DFT results

r2SCAN+rVV10 gives a C atom (bonded to 3 H and N; one of 2 alike) of intact adsorbed 1,3-dimethylimidazol-2-ylidene on a-HfO2 (6.7 OH/nm²) (at a coverage of 0.84/nm²) (remark: one small patch, and a learned potential made the glass) a C–H bond length of 1.09 Å, a C–N bond length of 1.45 Å and a z − z(top heavy atom of the adsorbate-free surface) of -0.3 Å.

r2SCAN+rVV10 gives a C atom (in a molecule with no bond to the surface; bonded to 3 H and C; one of 3 alike) of intact adsorbed tBuCOOH on α-cristobalite SiO2(101) with 4.9 single silanols per nm² (coverage 0.61 per nm²) a C–H bond length of 1.09 Å, a C–C bond length of 1.53 Å and a z − z(top heavy atom of the adsorbate-free surface) of 3.8 Å.